{"compound": "CHN5O3", "space_group": "Cc", "system": "-2.4% uniaxial strain along [001], other dimensions held", "method": "rVV10", "theoretical minimum direct band gap [eV]": 2.971}